{"formula": "substitutional S at the Mo site 5.0 Å below the Si-terminated (112) surface of tetragonal MoSi2", "case": "S relaxes off the site", "xc": "rev-vdW-DF2", "S height above the topmost atoms of the clean surface [Å]": -5.07, "Δr(S) relative to the lattice site [Å]": 0.88, "d_min(S–Si) [Å]": 2.25, "d_min(S–Mo) [Å]": 2.60, "Bader net atomic charge Q(S) [e]": -1.33, "largest host-lattice atomic displacement u_max [Å]": 0.36}
{"formula": "S penetration TS at RuAl(100) (Al-terminated)", "case": "1.4 S atoms/nm², between its most stable site on the surface and that up to 2.15 Å deep", "xc": "rev-vdW-DF2", "remark": "the saddle leads to a state with a displaced host atom", "S height above the topmost atoms of the clean surface [Å]": -0.77, "d_min(S–Ru) [Å]": 2.17, "d_min(S–Al) [Å]": 2.45, "Bader net atomic charge Q(S) [e]": -0.88}
{"formula": "Si-terminated PtSi(011) with one Si atom in the surface plane replaced by S", "case": "axes b < a < c", "xc": "rev-vdW-DF2", "remark": "metastable, as the impurity lies lower away from the site", "S height above the topmost atoms of the clean surface [Å]": 0.12, "Δr(S) relative to the lattice site [Å]": 0.21, "d_min(S–Pt) [Å]": 2.42, "d_min(S–Si) [Å]": 2.89, "Bader net atomic charge Q(S) [e]": -0.33, "largest host-lattice atomic displacement u_max [Å]": 0.08}
{"formula": "S in place of one Rh atom 4.5 Å below the stepped Rh(211) surface", "xc": "rev-vdW-DF2", "remark": "run without spin, though it may be magnetic", "S height above the topmost atoms of the clean surface [Å]": -5.03, "Δr(S) relative to the lattice site [Å]": 0.51, "d_min(S–Rh) [Å]": 2.32, "Bader net atomic charge Q(S) [e]": -0.25, "largest host-lattice atomic displacement u_max [Å]": 0.07}
{"formula": "Al/Sc-terminated Al3Sc(111) with one Sc atom 0.2 Å below the surface replaced by S", "case": "S relaxes off the site", "xc": "rev-vdW-DF2", "S height above the topmost atoms of the clean surface [Å]": 1.07, "Δr(S) relative to the lattice site [Å]": 1.83, "d_min(S–Al) [Å]": 2.27, "Bader net atomic charge Q(S) [e]": -1.43, "largest host-lattice atomic displacement u_max [Å]": 0.19}
{"formula": "S in place of one Ti atom 4.2 Å below the Al-terminated γ-TiAl(110) surface", "case": "indices of the four-atom cell", "xc": "rev-vdW-DF2", "S height above the topmost atoms of the clean surface [Å]": -4.21, "Δr(S) relative to the lattice site [Å]": 0.06, "d_min(S–Ti) [Å]": 2.43, "d_min(S–Al) [Å]": 2.89, "Bader net atomic charge Q(S) [e]": -1.37, "largest host-lattice atomic displacement u_max [Å]": 0.44}